DFT results

compound & system & functional & remark & result \\
\hline
the reaction Al(C2H5)Cl2* → Al(C2H5)Cl* + Cl* on Al/Ni-terminated NiAl(110) & - & harmonic transition-state theory on RPBE//rev-vdW-DF2 & the saddle has no imaginary mode on a rigid slab & log10 of the forward rate constant in s⁻¹ at 200 °C 8.3; log10 of the forward rate constant in s⁻¹ at 300 °C 9.1; log10 of the forward rate constant in s⁻¹ at 400 °C 9.6; log10 k$_{b}$ (s⁻¹ per site, unit coverages) at 300 °C 12.2; log10 of the reactive sticking coefficient at 300 °C -3.6 \\
α-cristobalite SiO$_{2}$(101) surface with 4.9 single silanol groups per nm² & Cl atom (in CH3Cl2HfO; bonded to Hf; Cl-Hf 2.39 Å) of the adsorbed product of the step O-HfCl3* + MeOH → O-HfCl2(OMe)* + HCl (earlier: HfCl4 binds at O-H and loses Cl as HCl), at a coverage of 0.61/nm² & r2SCAN ΔSCF on r2SCAN+rVV10 geometries & not checked against measurements; the product may have lower forms & Cl 2p3/2 binding energy minus that of Cl bonded to Hf in gaseous HfCl$_{4}$ -1.33 eV; ΔBE_initial(Cl 2p3/2) vs. Cl bonded to Hf in HfCl$_{4}$(g) -0.79 eV; screening term in ΔE$_{B}$(Cl 2p3/2) relative to Hf-bound Cl in HfCl$_{4}$(g) -0.54 eV \\
amorphous HfO2 with 6.7 OH per nm², after adsorbing 1.7 HCl per nm² & reaction HCl(g) → HCl(surface, split or whole), 1.20 nm² cell & RPBE//r2SCAN+rVV10 & not checked against measurements; one patch of a glass that a learned potential made & avg. reaction energy, zero to current coverage -0.76 eV; mean reaction energy between 0.8 nm⁻² and this coverage -0.99 eV \\
CsCl-type IrAl(110) with 4.0 O atoms/nm², randomly deposited and annealed & averaged over 2 configurations, surface cell area 101 Å² & DFT (r2SCAN) & not checked against measurements; a wider cell would probably scatter more & fraction of reflected electrons with conserved in-plane wavevector 0.76; share of reflected electrons that change band 0.12 \\
interstitial C at the asymmetric 52.2° grain boundary (3 -4 0)/(2 -11 10) (Σ75) in bcc Mo & site ranked 11 of 140 from the most stable by a learned potential, 0.67 solute atoms per nm² & LAK + Landauer transport & the same calculation in r2SCAN missed its lab check on pure metals' clean boundaries & additional specific resistance due to the solute 0.044 fΩ m²; RA product 1.04 fΩ m²; average electron reflection coefficient, incident from the (3 $\bar{4}$ 0) grain 54.6 %; average electron reflection coefficient, incident from the (2 $\bar{1}$1 10) grain 53.9 %; conductance per area from the Landauer formula 0.5201 ×10¹⁵ S/m² \\
SH at the Se site of a free-standing CdI2-type (1T) PtSe$_{2}$ monolayer & - & r2SCAN+rVV10 & not checked against measurements & formation energy when neutral (from α-S, H2 gas and solid Se) 0.70 eV \\
gas-phase reaction ZnCl2(C2H4) → ZnCl2 + C2H4 & - & a collision-limit estimate on ωB97M(2)//PBE0-D3(BJ) & not checked against measurements; a ligand is only loosely held & upper bound on log10(k∞/s⁻¹) at 200 °C 12.5 \\
polar orthorhombic (Pca21) HfO2 with Fe on 12.5% of the cation sites and compensating vacancies on 3.12% of the O sites & stress-free, one quasi-random Hf28Fe4O62 cell, uniform polarization reversal with oxygen crossing the cation planes, through Pbcm & r2SCAN+rVV10 & includes an atom's hop to another site & cell volume per cation at the saddle point 32.32 Å3; calculated energy band gap (at the transition state) 1.60 eV \\